{"compound": "AlCu6Ni", "space_group": "P4/mmm", "method": "MACE-MPA-0 (machine-learned potential)", "minimum optical phonon frequency ω_min at the Γ point (imaginary modes negative) [cm⁻¹]": 126.2}
{"compound": "In2NP", "space_group": "Cm", "method": "LDA", "cell volume per atom [Å^3/atom]": 20}
{"compound": "VSeS", "space_group": "Pm", "system": "no spin", "method": "vdW-DF-C09", "remark": "doubtful: it includes the strain energy of another functional's geometry", "total energy referenced to the ferromagnetically initialised calculation [meV per V atom]": 5.54}
{"compound": "LaPdIn2Si", "space_group": "I4mm", "method": "r2SCAN", "formation energy from the elements [eV atom⁻¹]": -0.7}
{"compound": "Zr2VAl3", "space_group": "R-3m", "system": "spins ferromagnetic", "method": "PBEsol", "formation energy from the elements [eV atom⁻¹]": -0.4}
{"compound": "CuO6V2", "space_group": "P-1", "system": "-2% [001] uniaxial strain", "method": "HISS", "net magnetic moment μ [μ_B/atom]": 0.1}
{"compound": "Au9InSn2", "space_group": "P-6m2", "system": "(0001)-plane biaxial strain: +3%", "method": "optB88-vdW", "N(E) within ~0.4 eV of E_F [states/eV per atom]": 0.359}
{"compound": "CaIrRh3Sr", "space_group": "R3m", "system": "(11-20) biaxial strain, ε_∥ = +3%, ε_⊥ = 0", "method": "r2SCAN", "N(E) within ~0.2 eV of E_F [states/eV per atom]": 1.042, "E_strain [meV atom⁻¹]": 29.36, "mean in-plane stress (negative in compression) [GPa]": 7.964}
{"compound": "MnFeCo2Ni", "space_group": "Fmm2", "system": "+1.2% biaxial strain in the (001) plane", "method": "vdW-DF2", "N(E) within ~0.2 eV of E_F [states/eV per atom]": 1.534, "degree of spin polarisation around E_F [%]": -19.40, "largest local magnetic moment (spin contribution) [μB]": 2.078}
{"compound": "TlAlPAs", "space_group": "Pmm2", "method": "TASK", "effective mass of electrons [m_e]": 0.08}
{"compound": "F4Xe", "space_group": "I4/m", "system": "at a pressure of 2 GPa", "method": "HSE06+D3", "computed energy band gap [eV]": 5.1}
{"compound": "BiCoNb3", "space_group": "P2_1/m", "method": "LDA", "computed energy band gap [eV]": 0.0}